Computed values

| Formula | System | Theory | Remark | Bader charge on Si at the site of attack [e] | Bader effective charge of the departing O atom [e] |
|---|---|---|---|---|---|
| organosilicate glass (SiCOH) with one methyl group to each Si (modelled as Si22C22O33H66) | reaction Si-O + CH3OH → Si-OCH3 + H-O of one molecule with one Si-O bond, at one 1.63 Å bond picked as typical, with the attacked Si bonded to 3 O and 1 C, and the leaving O to 2 Si at an angle of 130° to the bond, before the molecule comes | r2SCAN+rVV10 | the glass is a bond-switching model | 3.15 | -1.64 |